Within r²SCAN, BiCrPaO6 in P-31c is found to have a volume of 13.8 Å³/atom.
Pt2PdIn in P21/m was studied in r²SCAN, where its electrons per atom (filled shells, In 5p) equals 2.1 and its band centre from the Fermi level (filled shells, In 5p) equals -4.25 eV.